CaNiRuGe2 [I-4m2] by r2SCAN meta-GGA => lattice constant a 4.031 Å, lattice constant c 10.53 Å